Computed values

1. a single Al adatom on Al(111) with Pd in a quarter of its top layer: transition-state theory on RPBE with r2SCAN+rVV10's prefactor (remark: not checked against measurements; the added element's arrangement is assumed; the prefactor is assumed, and may be tenfold off) kex per path, adatom ↔ surface atom (T = 25 °C) 1.4e+07 s⁻¹, kex per path, adatom ↔ surface atom (T = 100 °C) 2e+08 s⁻¹, kex per path, adatom ↔ surface atom (T = 250 °C) 4.1e+09 s⁻¹, kex per path, adatom ↔ surface atom (T = 400 °C) 2.2e+10 s⁻¹
2. single adatom of W on Cu(100) with one quarter of its top-layer sites taken by Ru: transition-state theory on r2SCAN+rVV10 (remark: not checked against measurements; the adatom is metastable, as it's lower once it enters or rearranges the surface; the slab's magnetism may be an artefact; the added element's arrangement is assumed; the prefactor is assumed, and may be tenfold off) kex per path, adatom ↔ surface atom (T = 25 °C) 9.2e+06 s⁻¹, kex per path, adatom ↔ surface atom (T = 100 °C) 1.7e+08 s⁻¹, kex per path, adatom ↔ surface atom (T = 250 °C) 5.2e+09 s⁻¹, kex per path, adatom ↔ surface atom (T = 400 °C) 3.7e+10 s⁻¹
3. single adatom of Co on Ta(110) with one quarter of its top-layer sites taken by Ru: transition-state theory on RPBE with r2SCAN+rVV10's prefactor (remark: not checked against measurements; may be too low, as the atom has already sunk at this saddle; the added element's arrangement is assumed; the prefactor is assumed, and may be tenfold off) kex per path, adatom ↔ surface atom (T = 25 °C) 23 s⁻¹, kex per path, adatom ↔ surface atom (T = 100 °C) 4200 s⁻¹, kex per path, adatom ↔ surface atom (T = 250 °C) 1.5e+06 s⁻¹, kex per path, adatom ↔ surface atom (T = 400 °C) 4e+07 s⁻¹
4. single Ti adatom on the Rh(110) surface: transition-state theory on r2SCAN+rVV10 with PBEsol's prefactor (remark: this method missed its lab check on barriers; the adatom is metastable, as it's lower once it enters or rearranges the surface; the slab's magnetism may be an artefact; the prefactor is assumed, and may be tenfold off) kex per path, adatom ↔ surface atom (T = 25 °C) 3.3e+08 s⁻¹, kex per path, adatom ↔ surface atom (T = 100 °C) 1.8e+09 s⁻¹, kex per path, adatom ↔ surface atom (T = 250 °C) 1.2e+10 s⁻¹, kex per path, adatom ↔ surface atom (T = 400 °C) 3.6e+10 s⁻¹
5. lone Co adatom on an Bi-doped Co(0001) surface (1/4 of top-layer sites substituted): transition-state theory on r2SCAN+rVV10 with RPBE's prefactor (remark: not checked against measurements; the adatom is metastable, as it's lower once it enters or rearranges the surface; the added element's arrangement is assumed; the prefactor is assumed, and may be tenfold off) kex per path, adatom ↔ surface atom (T = 25 °C) 250 s⁻¹, kex per path, adatom ↔ surface atom (T = 100 °C) 25000 s⁻¹